First-principles data

Calculations on BaLi4P2 (R-3m) with SCAN+rVV10 (remark: doubtful: the cell isn't fully relaxed) yield a cell volume per atom of 18.9 Å^3/atom.

Calculations on C8H9NS (P-1) with HSE06+D3 yield a calculated direct band gap of 3.356 eV.

With DFT (PBEsol), we obtain for MnCoBi3 (Cmmm) a cell volume per atom of 22.8 Å^3/atom.

With DFT (PBEsol), we obtain for Mo4NiGaS8 (F-43m) a near-Fermi-level density of states (DOS, window half-width ≈ 0.4 eV) of 0.464 states/eV per atom, a G_VRH of 40.25 GPa, an aggregate Young's modulus Y (VRH) of 110.2 GPa, a C11 of 184.2 GPa, a C12 of 117.4 GPa and a C44 of 45.58 GPa.

Calculations on IrSn (R-3m) with LDA (VWN) yield a near-Fermi-level density of states (DOS, window half-width ≈ 0.2 eV) of 0.616 states/eV per atom and a ⟨v_F⟩ of 5.350 10⁵ m/s.

With HSE06 hybrid DFT, we obtain for Mg2CdPbSeTe3 (Pm) a formation energy per atom of -0.76 eV atom⁻¹.

Calculations on Sr2CuO2I (R-3m) with HSE06 hybrid DFT yield a calculated direct band gap of 4.215 eV.

With SevenNet-l3i5 (machine-learned potential), we obtain for Cu4Co3IrTe8 (R-3m) a cell volume per atom of 24.3 Å^3/atom.

Calculations on Pb2In2S3Po2 (P-3m1) with r2SCAN+rVV10 yield a unit-cell parameter a of 4.192 Å, a unit-cell parameter c of 16.76 Å, a ρ of 7.540 g/cm³, a mean nearest-neighbour (NN) spacing of 2.935 Å, a shortest Po nearest-neighbour distance of 2.913 Å and a longest Po bond length in the first coordination shell of 2.913 Å.

With r2SCAN meta-GGA, we obtain for BaPbAg2Te2F2 (P4mm) (remark: doubtful) a direction-averaged hole mass m_h (harmonic mean) of 1.741 m_0.

With HSE06 hybrid DFT, we obtain for CuWS4 (P2/c) (4 GPa) a cell volume per atom of 17.6 Å^3/atom.

With PET-OMAD-S (machine-learned potential), we obtain for InGaBi2 (I-42d) (+3.6% biaxial strain in the (001) plane) a cell volume per atom of 35.5 Å^3/atom.

Calculations on BaAgIn6 (P4/mmm) with DFT (PBEsol) yield a formation energy per atom of -0.27 eV atom⁻¹.

With r2SCAN+D3(BJ), we obtain for C3O2 (Cmce) (remark: doubtful) a direction-averaged hole mass m_h (harmonic mean) of 2.761 m_0.

With rev-vdW-DF2, we obtain for Li2BeSnSe4 (I-4) (1 GPa) a cell volume per atom of 22.5 Å^3/atom.

With WC, we obtain for SnS (Pm-3m) a near-Fermi-level density of states (DOS, window half-width ≈ 0.2 eV) of 0.522 states/eV per atom and a ⟨v_F⟩ of 6.575 10⁵ m/s.